DFT results

compound, symmetry, theory, cell volume per atom [A^3/atom]
pyrochlore LHO, -, r²SCAN, 14.2
orthorhombic GaAlAsP, I2_12_12_1, GFN1-xTB (tight binding), 22.2
WMoGeSi3, Amm2, GGA-PBE, 14.1
rhombohedral Sc2Ni2SnTe, R3m, PET-OMat-S (machine-learned potential), 19.2
monoclinic Zr8SiCN6, C2/m, GGA-PBEsol, 12.8
trigonal Cd3Zn3TeS2Se3, P31m, r²SCAN, 25.5
MgCo2O4, Cmcm, DFT-LDA, 8.2
orthorhombic AlIn5As4Sb2, C222, SevenNet-l3i5 (machine-learned potential), 30.7